Compound; Space group; System; Functional; Remark; Result; observed
Ge4SnSiN8; R3m; -; PET-MAD-S 1.6 (machine-learned potential); -; bulk modulus K 236 GPa; -
Y2ScGaN4; Cm; (010) surface, 4.9 Å film; PW91; -; WF 3.44 eV; -
vanadium dioxide(R); -; (100) slab, 11.3 Å thin film; PBEsol; -; WF 5.73 eV; VO2 (P21/c): work function 4.81 eV
PdSeS; P21/c; neutral vacancy on the palladium sublattice (V_Pd) (site 1 of 2), 24-atom supercell; PBEsol; -; "average outward displacement of the defect's nearest neighbors 0.086 Å; maximum displacement of a host atom from its unrelaxed position 0.336 Å"; -
ordered Ga0.5Al0.5N; P3m1; (11-20) slab, 7.9 Å thin film; PBE0@PBE; -; E_vac − E_CBM 2.94 eV; -
ordered Cd0.5Hg0.5S; R3m; -; PBEsol; doubtful: the gap is so narrow that the bands may be crossed or inverted; theoretical energy band gap 0.05 eV; -
W2C; P-31m; neutral W interstitial, 27-atom cell; PBE; -; maximum displacement of a host atom from its unrelaxed position 0.776 Å; -
BaAlSi; P-6m2; (11-20) surface, 8.6 Å film; PET-MAD-S 1.6 (machine-learned potential); -; surface energy γ 0.89 J m-2; -